Calculated properties

Calculations on Ga4Al2P3As3 in P3m1 with GFN1-xTB (tight binding) yield a mean atomic volume of 23 Å³/atom.
With DFT (PBE), we obtain for rhombohedral PbSi4C5 in #160 ((0001)-plane biaxial strain: +1.2%) a mean atomic volume of 12 Å³/atom.
With DFT (LDA), we obtain for orthorhombic Ni2PbO3 in #65 (at 4 GPa) (remark: doubtful) a mean atomic volume of 12 Å³/atom.
With PET-OMAD-S (machine-learned potential), we obtain for tetragonal InScSe3 in #119 ((001)-plane biaxial strain: -3%) a mean atomic volume of 25 Å³/atom.